Computed values

## rhombohedral In$_5$N$_2$P$_3$ (R3m)
PET-MAD-S 1.6+D3(BJ) (machine-learned potential) results
lowest optical phonon at the zone centre (negative if imaginary): 37.56 cm⁻¹